{"formula": "the reaction MoO(NH)Cl3* → MoO(NH)Cl2* + Cl* on Mo/N-terminated β-Mo2N(001)", "xc": "harmonic transition-state theory on optB88-vdW//rev-vdW-DF2", "remark": "the same calculation in rev-vdW-DF2 missed its lab check on barriers", "log10 of the forward rate constant in s⁻¹ (200 °C)": 12.1, "log10 of the forward rate constant in s⁻¹ (300 °C)": 12.2, "log10 of the forward rate constant in s⁻¹ (400 °C)": 12.3, "log10 of the backward rate constant in s⁻¹ (300 °C, per site at unit coverages)": 3.7}
{"formula": "decomposition of surface-bound CH₃C(C)NCHC to surface-bound CH₂C(C)NCHC and hydrogen adatom on Ni(111)", "xc": "harmonic transition-state theory on optB88-vdW//rev-vdW-DF2", "remark": "the same calculation in rev-vdW-DF2 missed its lab check on barriers", "log10 of the forward rate constant in s⁻¹ (200 °C)": -1.0, "log10 of the forward rate constant in s⁻¹ (300 °C)": 1.3, "log10 of the forward rate constant in s⁻¹ (400 °C)": 2.9, "log10 of the backward rate constant in s⁻¹ (300 °C, per site at unit coverages)": 7.5}
{"formula": "Si-terminated NiSi₂(111): SiIOC(CH₃)(CHC(CH₃)(O))* -> SiOC(CH₃)(CHC(CH₃)(O))* + I*", "xc": "harmonic transition-state theory on rev-vdW-DF2", "remark": "this method missed its lab check on barriers; close to its periodic image, so may depend on the cell's size", "log10 of the forward rate constant in s⁻¹ (200 °C)": 9.7, "log10 of the forward rate constant in s⁻¹ (300 °C)": 10.2, "log10 of the forward rate constant in s⁻¹ (400 °C)": 10.5, "log10 of the backward rate constant in s⁻¹ (300 °C, per site at unit coverages)": 9.5}
{"formula": "decomposition of surface-bound SiH₃Br to surface-bound SiH₂Br and hydrogen adatom on Mo(110)", "xc": "harmonic transition-state theory on r2SCAN+rVV10//rev-vdW-DF2", "remark": "the same calculation in rev-vdW-DF2 missed its lab check on barriers; it probably has a faster way to split; no saddle was found on the path", "log10 of the forward rate constant in s⁻¹ (200 °C)": 13.0, "log10 of the forward rate constant in s⁻¹ (300 °C)": 13.1, "log10 of the forward rate constant in s⁻¹ (400 °C)": 13.1, "log10 of the backward rate constant in s⁻¹ (300 °C, per site at unit coverages)": 9.4, "log10 of the reaction probability per collision from the gas (300 °C)": 0.0}
{"formula": "bond-breaking step that turns adsorbed AlFI into adsorbed AlF plus iodine adatom on Al/Ni-terminated NiAl(110)", "xc": "harmonic transition-state theory on RPBE//rev-vdW-DF2", "log10 of the forward rate constant in s⁻¹ (200 °C)": 10.5, "log10 of the forward rate constant in s⁻¹ (300 °C)": 10.9, "log10 of the forward rate constant in s⁻¹ (400 °C)": 11.2, "log10 of the backward rate constant in s⁻¹ (300 °C, per site at unit coverages)": 10.9}
{"formula": "reaction Ru(EtCp)(dmpd)* + O* → Ru(CH3C(CH)CHC(CH2)CH3)(EtCp)* + OH* on Ru(10-15)", "case": "dmpd: 2,4-dimethylpentadienyl", "xc": "harmonic transition-state theory on optB88-vdW//rev-vdW-DF2", "remark": "the same calculation in rev-vdW-DF2 missed its lab check on barriers; a lower minimum lies just before the saddle", "log10 of the forward rate constant in s⁻¹ (200 °C, per site at unit coverages)": 10.4, "log10 of the forward rate constant in s⁻¹ (300 °C, per site at unit coverages)": 10.7, "log10 of the forward rate constant in s⁻¹ (400 °C, per site at unit coverages)": 11.0}
{"formula": "reaction Ta((CH3)3CN)(N(CH3)2)3* + H* → Ta((CH3)3CN)(N(CH3)2)2* + HN(CH3)2* on Al-terminated Al3Ta(110)", "xc": "harmonic transition-state theory on RPBE//rev-vdW-DF2", "log10 of the forward rate constant in s⁻¹ (200 °C, per site at unit coverages)": 4.6, "log10 of the forward rate constant in s⁻¹ (300 °C, per site at unit coverages)": 6.3, "log10 of the forward rate constant in s⁻¹ (400 °C, per site at unit coverages)": 7.6, "log10 of the backward rate constant in s⁻¹ (300 °C, per site at unit coverages)": -5.3}
{"formula": "the reaction TiCpCl* → Ti(Cp)* + Cl* on Si-terminated C54-TiSi2(111)", "xc": "harmonic transition-state theory on optB88-vdW//rev-vdW-DF2", "remark": "the same calculation in rev-vdW-DF2 missed its lab check on barriers", "log10 of the forward rate constant in s⁻¹ (200 °C)": 10.1, "log10 of the forward rate constant in s⁻¹ (300 °C)": 10.6, "log10 of the forward rate constant in s⁻¹ (400 °C)": 10.9, "log10 of the backward rate constant in s⁻¹ (300 °C, per site at unit coverages)": 9.2}
{"formula": "the reaction NiCp(NO)* → Ni(cyclo[CCHCHCHCH])(NO)* + H* on Ni/Si-terminated NiSi(111)", "xc": "harmonic transition-state theory on optB88-vdW//rev-vdW-DF2", "remark": "the same calculation in rev-vdW-DF2 missed its lab check on barriers", "log10 of the forward rate constant in s⁻¹ (200 °C)": -4.0, "log10 of the forward rate constant in s⁻¹ (300 °C)": -1.1, "log10 of the forward rate constant in s⁻¹ (400 °C)": 1.0, "log10 of the backward rate constant in s⁻¹ (300 °C, per site at unit coverages)": -2.3, "log10 of the reaction probability per collision from the gas (300 °C)": 0.0}
{"formula": "bond scission step SiHN(C(CH₃)(NCH₃))(CH₃)* → SiN(C(CH₃)(NCH₃))(CH₃)* + H* on the Si termination of CoSi₂(111)", "xc": "harmonic transition-state theory on optB88-vdW//rev-vdW-DF2", "remark": "the same calculation in rev-vdW-DF2 missed its lab check on barriers", "log10 of the forward rate constant in s⁻¹ (200 °C)": 2.5, "log10 of the forward rate constant in s⁻¹ (300 °C)": 4.4, "log10 of the forward rate constant in s⁻¹ (400 °C)": 5.7, "log10 of the backward rate constant in s⁻¹ (300 °C, per site at unit coverages)": 2.3}
{"formula": "ligand dissociation (Al(N(CH₃)₂)3Br* → Al(N(CH₃)₂)2Br* + N(CH₃)₂*) on the Al/Sc termination of Al₃Sc(111)", "xc": "harmonic transition-state theory on r2SCAN+rVV10//rev-vdW-DF2", "remark": "the same calculation in rev-vdW-DF2 missed its lab check on barriers", "log10 of the forward rate constant in s⁻¹ (200 °C)": 7.6, "log10 of the forward rate constant in s⁻¹ (300 °C)": 8.6, "log10 of the forward rate constant in s⁻¹ (400 °C)": 9.4, "log10 of the backward rate constant in s⁻¹ (300 °C, per site at unit coverages)": 6.0}
{"formula": "elementary step SiF₂* + * → SiF* + F* on NbSi₂(101̄2) with Si termination", "xc": "harmonic transition-state theory on RPBE//rev-vdW-DF2", "log10 of the forward rate constant in s⁻¹ (200 °C)": 5.9, "log10 of the forward rate constant in s⁻¹ (300 °C)": 7.0, "log10 of the forward rate constant in s⁻¹ (400 °C)": 7.7, "log10 of the backward rate constant in s⁻¹ (300 °C, per site at unit coverages)": 6.1, "log10 of the reaction probability per collision from the gas (300 °C)": 0.0}
{"formula": "surface reaction SiHCl₃* → SiCl₃* + H* on the Si-terminated MnP-type RhSi(011) surface (axes b < a < c)", "xc": "harmonic transition-state theory on optB88-vdW//rev-vdW-DF2", "remark": "the same calculation in rev-vdW-DF2 missed its lab check on barriers", "log10 of the forward rate constant in s⁻¹ (200 °C)": 11.3, "log10 of the forward rate constant in s⁻¹ (300 °C)": 11.5, "log10 of the forward rate constant in s⁻¹ (400 °C)": 11.6, "log10 of the backward rate constant in s⁻¹ (300 °C, per site at unit coverages)": 3.9, "log10 of the reaction probability per collision from the gas (300 °C)": -0.2}
{"formula": "reaction CHNH* → HCN* + H* on Si-terminated ZrSi2(021) (axes c < a < b)", "xc": "harmonic transition-state theory on rev-vdW-DF2", "remark": "this method missed its lab check on barriers", "log10 of the forward rate constant in s⁻¹ (200 °C)": 2.3, "log10 of the forward rate constant in s⁻¹ (300 °C)": 4.1, "log10 of the forward rate constant in s⁻¹ (400 °C)": 5.4, "log10 of the backward rate constant in s⁻¹ (300 °C, per site at unit coverages)": 2.4}
{"formula": "bond scission in adsorbed AlH(N(CH₃)₃) yielding the adsorbates AlH and N(CH₃)₃ on the W(110) facet", "xc": "harmonic transition-state theory on RPBE//rev-vdW-DF2", "log10 of the forward rate constant in s⁻¹ (200 °C)": 0.2, "log10 of the forward rate constant in s⁻¹ (300 °C)": 2.5, "log10 of the forward rate constant in s⁻¹ (400 °C)": 4.1, "log10 of the backward rate constant in s⁻¹ (300 °C, per site at unit coverages)": 10.4}
{"formula": "H-elimination step cyclo[CH₂CH₂CH₂CHCH]* → cyclo[CH₂CH₂CHCHCH]* + H* on a RhAl(110) slab with Al/Rh termination", "xc": "harmonic transition-state theory on RPBE//rev-vdW-DF2", "log10 of the forward rate constant in s⁻¹ (200 °C)": 4.8, "log10 of the forward rate constant in s⁻¹ (300 °C)": 6.3, "log10 of the forward rate constant in s⁻¹ (400 °C)": 7.3, "log10 of the backward rate constant in s⁻¹ (300 °C, per site at unit coverages)": 7.2, "log10 of the reaction probability per collision from the gas (300 °C)": -11.2}
{"formula": "the reaction SiH3I* → SiH3* + I* on Si-terminated Mo3Si(110)", "xc": "harmonic transition-state theory on rev-vdW-DF2", "remark": "this method missed its lab check on barriers; it probably has a faster way to split", "log10 of the forward rate constant in s⁻¹ (200 °C)": 11.9, "log10 of the forward rate constant in s⁻¹ (300 °C)": 12.0, "log10 of the forward rate constant in s⁻¹ (400 °C)": 12.1, "log10 of the backward rate constant in s⁻¹ (300 °C, per site at unit coverages)": 9.5, "log10 of the reaction probability per collision from the gas (300 °C)": 0.0}
{"formula": "RhCl* + H* → Rh* + HCl* on Rh(211)", "xc": "harmonic transition-state theory on r2SCAN+rVV10//rev-vdW-DF2", "remark": "the same calculation in rev-vdW-DF2 missed its lab check on barriers; freeing the products takes more than this barrier; only an estimate, as no saddle converged; the slab's lower magnetic state isn't used; a reactant or product has no intact minimum", "log10 of the forward rate constant in s⁻¹ (200 °C, per site at unit coverages)": -8.3, "log10 of the forward rate constant in s⁻¹ (300 °C, per site at unit coverages)": -4.4, "log10 of the forward rate constant in s⁻¹ (400 °C, per site at unit coverages)": -1.7}
{"formula": "elementary step C₂H₅* + * → CH₃CH* + H* on Mo₅Si₃(110) with Si termination", "xc": "harmonic transition-state theory on rev-vdW-DF2", "remark": "this method missed its lab check on barriers; the barrier may be too low, as DFT didn't follow the whole path", "log10 of the forward rate constant in s⁻¹ (200 °C)": 6.0, "log10 of the forward rate constant in s⁻¹ (300 °C)": 7.1, "log10 of the forward rate constant in s⁻¹ (400 °C)": 8.0, "log10 of the backward rate constant in s⁻¹ (300 °C, per site at unit coverages)": 5.9}
{"formula": "reaction tmeda* + O* → CH3N(CH3)CH2CHN(CH3)CH3* + OH* on Co(0001)", "case": "tmeda: tetramethylethylenediamine", "xc": "harmonic transition-state theory on r2SCAN+rVV10//rev-vdW-DF2", "remark": "the same calculation in rev-vdW-DF2 missed its lab check on barriers; a lower path, on which other bonds change too, may exist", "log10 of the forward rate constant in s⁻¹ (200 °C, per site at unit coverages)": 0.1, "log10 of the forward rate constant in s⁻¹ (300 °C, per site at unit coverages)": 2.3, "log10 of the forward rate constant in s⁻¹ (400 °C, per site at unit coverages)": 3.8, "log10 of the backward rate constant in s⁻¹ (300 °C, per site at unit coverages)": 0.2}
{"formula": "reaction IrCp(CO)* → Ir(CO)* + (Cp)* on Si-terminated IrSi(011) (axes b < a < c)", "xc": "harmonic transition-state theory on optB88-vdW//rev-vdW-DF2", "remark": "the same calculation in rev-vdW-DF2 missed its lab check on barriers", "log10 of the forward rate constant in s⁻¹ (200 °C)": 9.0, "log10 of the forward rate constant in s⁻¹ (300 °C)": 9.7, "log10 of the forward rate constant in s⁻¹ (400 °C)": 10.2, "log10 of the backward rate constant in s⁻¹ (300 °C, per site at unit coverages)": 7.0}
{"formula": "elementary step CHNH₂* + * → CHNH* + H* on tetragonal WSi₂(112) with Si termination", "xc": "harmonic transition-state theory on rev-vdW-DF2", "remark": "this method missed its lab check on barriers; the surface itself rearranges", "log10 of the forward rate constant in s⁻¹ (200 °C)": 5.7, "log10 of the forward rate constant in s⁻¹ (300 °C)": 7.1, "log10 of the forward rate constant in s⁻¹ (400 °C)": 8.1}
{"formula": "reaction (Cp)* → CHCHCHCHCH* on Si-terminated PtSi(011) (axes b < a < c)", "xc": "harmonic transition-state theory on optB88-vdW//rev-vdW-DF2", "remark": "the same calculation in rev-vdW-DF2 missed its lab check on barriers", "log10 of the forward rate constant in s⁻¹ (200 °C)": -3.1, "log10 of the forward rate constant in s⁻¹ (300 °C)": -0.1, "log10 of the forward rate constant in s⁻¹ (400 °C)": 2.0, "log10 of the backward rate constant in s⁻¹ (300 °C)": 0.0}
{"formula": "reaction Zn(hfac)* → Zn* + hfac* on Ir(111)", "case": "hfac: hexafluoroacetylacetonate", "xc": "harmonic transition-state theory on rev-vdW-DF2", "remark": "this method missed its lab check on barriers", "log10 of the forward rate constant in s⁻¹ (200 °C)": 7.3, "log10 of the forward rate constant in s⁻¹ (300 °C)": 8.2, "log10 of the forward rate constant in s⁻¹ (400 °C)": 8.7, "log10 of the backward rate constant in s⁻¹ (300 °C, per site at unit coverages)": 11.2}